DFT results

With DFT-r2SCAN, we obtain for diffusion of the interstitial H along the coincidence interface of IrAl(110) with O-terminated α-quartz SiO2(0001) (10:6 lattice match, 0° rotation, strains of 1.4% and -0.6% in SiO2) (remark: this method missed its lab check; an idealized interface) a segregation energy from the same defect in bulk IrAl (negative if bound) of -2.72 eV.